Simulation summary

## trigonal InGaAlAs<sub>3</sub>(11-20) slab (space group P3m1), 6.2 Å film
DFT-PBE results
valence band maximum below the vacuum level: 5.04 eV

## InSb-I, neutral V<sub>In</sub> defect, 32-atom cell
DFT-PBEsol results
mean radial displacement of the defect's first coordination shell (positive outward): -0.499 Å
greatest distance moved by any host atom: 0.499 Å